Simulation summary

| formula | system | method | remark | result |
|---|---|---|---|---|
| amorphous GaZnO_x (Ga/Zn = 2/1) | O atom (bonded to 2 Ga and 1 Zn at 1.84 to 1.91 Å), undefected host, quenched structure no. 1 | r2SCAN | such values missed their lab check; a learned potential made the glass | NQCC C_Q for ¹⁷O 5.65 MHz; η (EFG) 0.41 |
| amorphous-phase In<sub>2</sub>O<sub>3</sub> | O atom (bonded to 4 In; 3.89 Å from the defect) at an O vacancy holding one H (charge +1; as H on metal; the missing O was bonded to 4 In; nearest metals In at 2.0 Å, In at 2.1 Å, In at 2.4 Å, In at 2.4 Å and In at 3.7 Å) | r2SCAN | such values missed their lab check; a learned potential made the glass | NQCC C_Q for ¹⁷O -3.04 MHz; η (EFG) 0.64 |
| amorphous Ga-Zn oxide (Ga:Zn = 1:1) | O atom (bonded to 3 Ga at 1.86 to 1.89 Å), defect-free, quenched sample 1 | HSE06 on r2SCAN geometries | such values missed their lab check; a learned potential made the glass | NQCC C_Q for ¹⁷O 5.64 MHz |
| In-Ga-Zn oxide (amorphous, 1:3:6 metal atomic ratio) | O atom (bonded to 2 Ga and 1 Zn at 1.84 to 2.12 Å), undefected host, quenched structure no. 2 | r2SCAN with semicore states | such values missed their lab check; a learned potential made the glass | NQCC C_Q for ¹⁷O -4.57 MHz |
| amorphous InGaZnO<sub>4</sub> cooled from the melt at 270 K/ps | O atom (bonded to 2 Ga and 1 Zn at 1.82 to 2.12 Å), undefected host, quenched structure no. 7 | LAK on r2SCAN geometries | such values missed their lab check; a learned potential made the glass | NQCC C_Q for ¹⁷O 4.78 MHz |
| In-Ga-Zn oxide (amorphous, 2:2:1 metal atomic ratio) | O atom (bonded to 3 In and 1 Ga; 3.63 Å from the defect) at interstitial H (charge -1; as a hydroxyl; nearest metals In at 2.6 Å, In at 2.6 Å, In at 2.8 Å, Zn at 3.1 Å and In at 3.2 Å) | LAK on r2SCAN geometries | such values missed their lab check; a learned potential made the glass; metals trap two of the electrons, and in HSE06 such forms are almost never as stable as charge +1; includes a lasting rearrangement of the glass | NQCC C_Q for ¹⁷O 3.52 MHz |
| amorphous In-Ga-Zn oxide (In:Ga:Zn = 2:1:1) | O atom (bonded to 3 In; 3.43 Å from the defect) at an O vacancy holding two H (charge 0; as two H on metals; the missing O was bonded to 2 In and 2 Zn; nearest metals Zn at 2.0 Å, In at 2.1 Å, In at 2.2 Å, Zn at 2.5 Å and Zn at 3.4 Å) | LAK on r2SCAN geometries | such values missed their lab check; a learned potential made the glass | NQCC C_Q for ¹⁷O 4.00 MHz |
| In-Ga-Zn oxide (amorphous, 4:2:3 metal atomic ratio) | O atom (bonded to 3 In and 1 Zn; 2.24 Å from the defect) at interstitial H (charge +1; as a hydroxyl; nearest metals Zn at 2.3 Å, Zn at 2.4 Å, Zn at 2.4 Å, In at 2.5 Å and Ga at 3.0 Å) | HSE06 on r2SCAN geometries | such values missed their lab check; a learned potential made the glass | NQCC C_Q for ¹⁷O 2.04 MHz |
| In-Ga-Zn oxide (amorphous, 3:1:2 metal atomic ratio) | O atom (bonded to 3 In and 1 Zn at 2.07 to 2.36 Å), undefected host, quenched structure no. 5 | HSE06 on r2SCAN geometries | such values missed their lab check; a learned potential made the glass | NQCC C_Q for ¹⁷O -3.21 MHz |
| amorphous In-Ga-Zn oxide (In:Ga:Zn = 10:1:1) | O atom (bonded to 4 In at 2.12 to 2.37 Å), defect-free, quenched sample 1 | r2SCAN | such values missed their lab check; a learned potential made the glass | NQCC C_Q for ¹⁷O 2.53 MHz; η (EFG) 0.66 |
| In-Ga-Zn oxide (amorphous, 1:1:2 metal atomic ratio) | O atom (bonded to 1 In and 3 Zn at 1.94 to 2.25 Å), undefected host, quenched structure no. 3 | r2SCAN | such values missed their lab check; a learned potential made the glass | NQCC C_Q for ¹⁷O -1.48 MHz; η (EFG) 0.32 |
| amorphous In-Ga oxide (In:Ga = 1:1) | O atom (bonded to 2 In and 1 Ga; 3.71 Å from the defect) at interstitial H (charge -1; as a hydroxyl; nearest metals Ga at 2.4 Å, Ga at 2.5 Å, Ga at 2.5 Å, Ga at 2.8 Å and In at 2.9 Å) | r2SCAN | such values missed their lab check; a learned potential made the glass; it may ionize in a larger cell; metals trap two of the electrons, and in HSE06 such forms are almost never as stable as charge +1; includes a lasting rearrangement of the glass | NQCC C_Q for ¹⁷O 5.48 MHz; η (EFG) 0.39 |
| amorphous-phase Ga<sub>2</sub>O<sub>3</sub> | O atom (bonded to 3 Ga; 3.13 Å from the defect) at an O vacancy (charge 0; the missing O was bonded to 3 Ga; nearest metals Ga at 1.5 Å, Ga at 1.6 Å, Ga at 2.5 Å, Ga at 3.3 Å and Ga at 3.3 Å) | HSE06 on r2SCAN geometries | such values missed their lab check; a learned potential made the glass | NQCC C_Q for ¹⁷O 5.24 MHz |
| In-Ga-Zn oxide (amorphous, 5:1:6 metal atomic ratio) | O atom (bonded to 2 In and 1 Zn; 3.30 Å from the defect) at an O vacancy (charge 0; the missing O was bonded to 1 In, 1 Ga and 2 Zn; nearest metals Ga at 1.7 Å, In at 1.8 Å, Zn at 1.9 Å, Zn at 2.8 Å and Zn at 2.9 Å) | LAK on r2SCAN geometries | such values missed their lab check; a learned potential made the glass | NQCC C_Q for ¹⁷O 3.67 MHz |
| amorphous In-Ga-Zn oxide (In:Ga:Zn = 1:3:2) | O atom (bonded to 3 Ga and 1 Zn at 1.90 to 2.04 Å), defect-free, quenched sample 1 | r2SCAN with semicore states | such values missed their lab check; a learned potential made the glass | NQCC C_Q for ¹⁷O -1.08 MHz |
| amorphous In-Ga-Zn oxide (In:Ga:Zn = 4:1:1) | O atom (bonded to 1 In and 2 Ga; 2.47 Å from the defect) at an O vacancy holding one H (charge -1; as H on metal; the missing O was bonded to 1 In and 2 Ga; nearest metals Zn at 1.7 Å, In at 1.8 Å, In at 2.3 Å, In at 2.4 Å and Ga at 3.5 Å) | HSE06 on r2SCAN geometries | such values missed their lab check; a learned potential made the glass; metals trap two of the electrons, and in HSE06 such forms are almost never as stable as charge +1 | NQCC C_Q for ¹⁷O 4.62 MHz |